DFT results

## SrAgTeI in R-3m
r2SCAN+rVV10 results
volume: 34.8 Å³ per atom